Formula, Space group, Theory, Result
rhombohedral CsLiPb2Br6, "R3, No. 146", r²SCAN+rVV10, NN Li–Br separation 2.77 Å; NN Pb–Br separation 2.94 Å; NN Cs–Br separation 3.47 Å
Ti3Ir2Pd, P4/mmm, DFT (r2SCAN), density of electronic states at ε_F 0.77 per eV per atom